Simulation summary

Q: What does r²SCAN+rVV10 give for NaBP2O7 in Pcca, no. 54?
A: The density is 2.28 g/cm³, the energy above competing phases is 51 meV/atom and the cohesive energy is 5.57 eV/atom.

Task: estimate the DFT (PBEsol) result for Ca2HgAl2 in I4/mmm, no. 139.
Answer: density 4.29 g/cm³ and states at Fermi level 0.67 per eV per atom

Q: What does r2SCAN meta-GGA give for H2Si2O3 in P6mm?
A: The density is 1.53 g/cm³, the energy above competing phases is 46 meV/atom and the cohesive energy is 5.12 eV/atom.
When H2Si2O3 (R-3) is measured, the density is 1.88 g/cm³ (293 K).

Q: What does r2SCAN meta-GGA give for TaCuGeSi in P4/nmm, no. 129?
A: The density is 9.90 g/cm³, the energy above competing phases is 61 meV/atom, the cohesive energy is 5.36 eV/atom and the states at Fermi level is 0.24 per eV per atom.